According to LDA, wurtzite Al0.67Sc0.33N with In on 2.08% of the cation sites (stress-free, one quasi-random Al31Sc16InN48 cell, uniform polarization reversal through the layered hexagonal structure) (remark: the same calculation in r2SCAN+rVV10 missed its lab check; real films switch at far lower fields) has an intrinsic coercive field from the path's steepest slope (forward) of 8.6 MV/cm and an intrinsic coercive field from the path's steepest slope (backward) of 8.5 MV/cm.

According to r²SCAN, ZrO$_2$:(Ca,Ta) in the polar Pca2₁ phase, on 3.12% and 6.25% of cation sites respectively (zero external stress, one special quasi-random Zr$_{29}$Ta$_2$CaO$_{64}$ cell, domain-wall-free switching with interchange of the spacer and polar layers) (remark: the same calculation in r2SCAN+rVV10 missed its lab check; another path to the same state is lower; real films switch at far lower fields) has an intrinsic coercive field from the path's steepest slope (forward) of 10.4 MV/cm and an intrinsic coercive field from the path's steepest slope (backward) of 11.0 MV/cm.

According to r²SCAN, wurtzite AlN doped with 8.33% In on the cation sites ((0001) epitaxial film, biaxial strain of -3%, alloy modelled by one Al$_{44}$In$_4$N$_{48}$ SQS, spatially uniform P reversal passing through hexagonal BN-like layers) (remark: the same calculation in r2SCAN+rVV10 missed its lab check; real films switch at far lower fields) has an intrinsic coercive field from the path's steepest slope (forward) of 59.8 MV/cm and an intrinsic coercive field from the path's steepest slope (backward) of 57.8 MV/cm.

At the PBEsol level, HfO$_2$:(Al,Nb) in the polar Pca2₁ phase, on 3.12% and 3.12% of cation sites respectively (stress-free, single Hf$_{30}$AlNbO$_{64}$ special quasirandom structure, collective polarization reversal through the nonpolar tetragonal intermediate) (remark: the same calculation in r2SCAN+rVV10 missed its lab check; the tetragonal structure is distorted; real films switch at far lower fields) shows an intrinsic coercive field from the path's steepest slope (forward) of 16.2 MV/cm and an intrinsic coercive field from the path's steepest slope (backward) of 16.1 MV/cm.